{"compound": "TiO2-II", "space_group": "Pbcn, No. 60", "system": "cobalt on the titanium site, 6.25% Co doping", "method": "DFT-HSE06", "calculated gap between filled and empty levels [eV]": 1.931, "net spin moment of the cell [μB]": 1, "largest spin moment on one atom [μB]": 0.986}
{"compound": "Cd2ZnO3", "space_group": "Imm2", "system": "S substituting for O (next to 3 Cd and 1 Zn), 16.7% S", "method": "DFT (LDA)", "calculated gap between filled and empty levels [eV]": 0.038}
{"compound": "monoclinic HfSe3 (hafnium selenide)", "space_group": "P21/m, No. 11", "system": "copper on the selenium site (site 1 of 3), 1 of 24 replaced", "method": "BEEF-vdW", "calculated gap between filled and empty levels [eV]": 0.000}
{"compound": "cubic Ba2FeTaO6 (barium iron tantalum oxide)", "space_group": "Fm-3m, No. 225", "system": "manganese on the iron site, 1 of 4 replaced", "method": "DFT-HSE06", "remark": "not the ground state", "calculated gap between filled and empty levels [eV]": 0.000, "net spin moment of the cell [μB]": 19, "largest spin moment on one atom [μB]": 4.221}
{"compound": "monoclinic BiNa2SbO4", "space_group": "C2, No. 5", "system": "nitrogen on the oxygen site (3-fold site), 1 of 16 replaced", "method": "DFT-PBEsol", "calculated gap between filled and empty levels [eV]": 0.199}
{"compound": "Zr2TiSe6", "system": "neutral Ti-on-Zr antisite in a sheet, 36-atom cell", "method": "GFN1-xTB (tight binding)", "calculated gap between filled and empty levels [eV]": 0.000}
{"compound": "PbCdSn2Se4", "space_group": "P-1", "system": "neutral Pb-on-Se antisite (next to 2 Cd, 1 Pb and 3 Sn), 32-atom cell", "method": "DFT-r2SCAN", "calculated gap between filled and empty levels [eV]": 0.000}
{"compound": "rhombohedral GaIn3As3Sb", "space_group": "R3m, No. 160", "system": "iron on the gallium site, 1 of 4 replaced", "method": "DFT-r2SCAN", "remark": "doubtful: the moment doesn't fit the electron count, so bands are partly filled on this k-mesh", "calculated gap between filled and empty levels [eV]": 0.000}
{"compound": "chalcopyrite MgGeAs2", "system": "molybdenum on the magnesium site, 1 of 8 replaced", "method": "DFT-HSE06", "calculated gap between filled and empty levels [eV]": 0.853}
{"compound": "SiC", "space_group": "P3m1", "system": "Zn substituting for Si (site 4 of 5), 1 in 20", "method": "DFT-HSE06", "calculated gap between filled and empty levels [eV]": 0.000}
{"compound": "InGeTe", "space_group": "R-3m", "system": "Pb substituting for In, 1 in 8", "method": "vdW-DF2", "calculated gap between filled and empty levels [eV]": 0.000}
{"compound": "MgCu2SiSe4", "space_group": "Pmn21", "system": "Sn substituting for Se (site 1 of 3), 12.5% Sn", "method": "DFT (LDA)", "calculated gap between filled and empty levels [eV]": 0.000}
{"compound": "monoclinic Ga7N2P4As", "space_group": "Cm, No. 8", "method": "PBEsol+D3", "calculated gap between filled and empty levels [eV]": 0.000}
{"compound": "rhombohedral Y2LuAlO6 (yttrium lutetium aluminum oxide)", "space_group": "R-3, No. 148", "system": "neutral vacancy on the oxygen sublattice, 30 atoms per supercell", "method": "ωB97X", "calculated gap between filled and empty levels [eV]": 6.605}
{"compound": "triclinic Hg3As2Cl2", "space_group": "P-1, No. 2", "system": "neutral vacancy on the chlorine sublattice, 35 atoms per supercell", "method": "HSE06+D3(BJ)", "calculated gap between filled and empty levels [eV]": 0.880, "net spin moment of the cell [μB]": 1, "largest spin moment on one atom [μB]": 0.418}
{"compound": "rhombohedral ordered In0.8Al0.2N", "space_group": "R3m, No. 160", "method": "DFT-PBEsol", "calculated gap between filled and empty levels [eV]": 0.000}
{"compound": "cubic In2Ge2O7", "space_group": "Fd-3m, No. 227", "system": "nickel on the indium site, 1 of 8 replaced", "method": "HISS", "calculated gap between filled and empty levels [eV]": 0.726, "net spin moment of the cell [μB]": 3, "largest spin moment on one atom [μB]": 2.092}
{"compound": "rhombohedral AcFePb2O6 (actinium iron lead oxide)", "space_group": "R3, No. 146", "system": "gallium on the lead site (site 2 of 2), 1 of 6 replaced", "method": "DFT-PBEsol", "remark": "doubtful: the moment doesn't fit the electron count, so bands are partly filled on this k-mesh", "calculated gap between filled and empty levels [eV]": 0.000}
{"compound": "orthorhombic Ge2N2O", "space_group": "Cmc21, No. 36", "system": "rhenium on the germanium site, 25% Re doping", "method": "evGW@r²SCAN", "calculated gap between filled and empty levels [eV]": 1.736}
{"compound": "trigonal AlGa2NP2", "space_group": "P3m1, No. 156", "system": "silicon on the aluminum site (next to 4 P), 1 of 6 replaced", "method": "DFT-r2SCAN", "calculated gap between filled and empty levels [eV]": 0.000}
{"compound": "Sr5Sn3", "space_group": "Fmmm", "method": "DFT-HSE06", "calculated gap between filled and empty levels [eV]": 0.000}
{"compound": "post-perovskite NiNaF3", "system": "neutral vacancy on the fluorine sublattice (site 1 of 2), 30 atoms per supercell", "method": "DFT-HSE06", "remark": "not the ground state", "calculated gap between filled and empty levels [eV]": 1.948, "net spin moment of the cell [μB]": 11, "largest spin moment on one atom [μB]": 1.787}
{"compound": "BeHg2Te3", "space_group": "P3m1", "system": "neutral Hg vacancy (site 1 of 4), 36-atom cell", "method": "DFT-HSE06", "calculated gap between filled and empty levels [eV]": 0.000, "largest spin moment on one atom [μB]": 0.039}
{"compound": "anti-ReO3 Cu3N", "method": "DFT-PBEsol", "calculated gap between filled and empty levels [eV]": 0.017}
{"compound": "trigonal Al5GaP4As2", "space_group": "P3m1, No. 156", "system": "zinc on the aluminum site (site 1 of 5), 20% Zn doping", "method": "DFT-PBEsol", "calculated gap between filled and empty levels [eV]": 0.000}
{"compound": "GaAl3As4", "space_group": "P3m1", "system": "neutral Ga-on-As antisite (site 4 of 4), 32-atom cell", "method": "DFT-HSE06", "calculated gap between filled and empty levels [eV]": 0.000}
{"compound": "In4GaBAs6", "space_group": "P1", "system": "neutral In vacancy (site 3 of 4), 36-atom cell", "method": "DFT-r2SCAN", "calculated gap between filled and empty levels [eV]": 0.000}
{"compound": "monoclinic SnGa11P4As4Sb4", "space_group": "Cm, No. 8", "method": "OFR2", "calculated gap between filled and empty levels [eV]": 0.000}
{"compound": "monoclinic Zn2V3O8 (zinc vanadium oxide)", "space_group": "C2/m, No. 12", "system": "neutral vanadium on the zinc site, 26 atoms per supercell", "method": "rMS-RPBEl", "calculated gap between filled and empty levels [eV]": 0.130}
{"compound": "K4BaU3O12", "space_group": "Im-3m", "system": "Pu substituting for U, 1 in 6", "method": "HISS", "calculated gap between filled and empty levels [eV]": 3.869, "net spin moment of the cell [μB]": 2, "largest spin moment on one atom [μB]": 1.755}
{"compound": "trigonal In3PSb2", "space_group": "P3m1, No. 156", "system": "selenium on the phosphorus site (site 2 of 2), 1 of 6 replaced", "method": "DFT-HSE06", "calculated gap between filled and empty levels [eV]": 0.000}
{"compound": "rhombohedral Y5Sc3Sb8 (yttrium scandium antimonide)", "space_group": "R-3m, No. 166", "system": "neutral vacancy on the yttrium sublattice (site 2 of 3), 32 atoms per supercell", "method": "DFT-HSE06", "calculated gap between filled and empty levels [eV]": 0.000}